- Si on C's site near the interface of nitrided SiO2 on 4H-SiC(11-20), 6.8 Å into the 4H-SiC from interface 2, at a site bonded to 4 Si: r²SCAN (remark: one site in one model; the same calculation in HSE06 missed its lab check) E<sub>t</sub> − E<sub>v</sub> (+1/0), 4H-SiC 0.07 eV